Simulation summary

- Ti2RhNiSb2 in R3m, Ga substituting for Sb (next to 3 Ni, 1 Rh and 6 Ti), 1 in 8: DFT-PBEsol density of states N(E) averaged over approximately E_F ± 0.4 eV 0.746 states/eV per atom
- Ba3Sc2BiO9 in P-3m1, Sr substituting for Ba (site 2 of 2), 1 in 6: DFT-r2SCAN density of states N(E) averaged over approximately E_F ± 0.4 eV 0.593 states/eV per atom
- CrSb3Se8 in No. 166: rev-vdW-DF2 density of states N(E) averaged over approximately E_F ± 0.4 eV 0.363 states/eV per atom, spin polarization ratio near the Fermi energy 0.77 %, maximum local spin moment 2.373 μB
- CaAu4Al8Si in No. 99: DFT-r2SCAN density of states N(E) averaged over approximately E_F ± 0.4 eV 0.256 states/eV per atom
- V15Ru in No. 221, neutral vanadium vacancy (Vac(V)) (site 3 of 4), 32-atom simulation cell: DFT-r2SCAN density of states N(E) averaged over approximately E_F ± 0.4 eV 1.325 states/eV per atom
- Ca3W2N6 in No. 139: DFT (LDA) density of states N(E) averaged over approximately E_F ± 0.4 eV 0.099 states/eV per atom
- Cs2OsCl5Br in No. 107: DFT-r2SCAN (remark: doubtful: the cell's symmetry or starting geometry may have kept it from a lower structure) density of states N(E) averaged over approximately E_F ± 0.4 eV 0.365 states/eV per atom, spin polarization ratio near the Fermi energy -99.57 %
- Zr2Sn2FeCo in No. 90: mBEEF density of states N(E) averaged over approximately E_F ± 0.4 eV 0.595 states/eV per atom, spin polarization ratio near the Fermi energy -22.95 %, maximum local spin moment 1.915 μB